Hf3Pb2C2 (space group R-3m) by DFT-r2SCAN => mean atomic volume 19.0 Å³ per atom
SmRu2Si2 (space group I4/mmm) by DFT (LDA) (remark: 4f moments left out) => net spin moment 0.00 Bohr magnetons per atom
Ca3Ga2As2S2 (space group R-3m) by DFT-r2SCAN => E_form -1.52 eV atom⁻¹
CsTi3O6 (space group C2/m) by DFT-r2SCAN => mean atomic volume 14.7 Å³ per atom
Zn4HfTe6 (space group P-3m1) by DFT-r2SCAN => E_form -0.55 eV atom⁻¹
ordered Mg0.5Zn0.5HfAl4 (space group I-4m2) by DFT-r2SCAN => E_form -0.24 eV atom⁻¹
ordered Hg0.25Cd0.75S (space group P-43m) by DFT-HSE06 => calculated E_g (direct) 1.66 eV, calculated SOC-corrected band gap 1.65 eV
Mg2ZnBeSe4 (space group I-4) by DFT-r2SCAN => net spin moment 0.00 Bohr magnetons per atom